Simulation summary

the reaction Si2H6* + Cl* → SiH3SiH2* + HCl* on Cu(111) | harmonic transition-state theory on rev-vdW-DF2 (remark: this method missed its lab check on barriers) | log10 of the backward rate constant in s⁻¹ (300 °C, per site at unit coverages): 10.9